Simulation summary

## CaAl2SiO6 in P21/c
DFT-r2SCAN results
volume: 10.5 Å3/atom

## tantalum palladium selenide (Ta8PdSe) in P4/nmm
DFT-PBE results
ΔEf: -0.22 eV/atom

## rubidium tetrafluoroaluminate in P4/mbm
DFT-r2SCAN results
density: 3.81 g/cm³
energy relative to competing phases: -19 meV atom⁻¹
cohesive energy of the solid: 4.96 eV/atom

## lead mercury indium fluoride (PbHgInF7) in Cm
DFT-HSE06 results
volume: 16.0 Å3/atom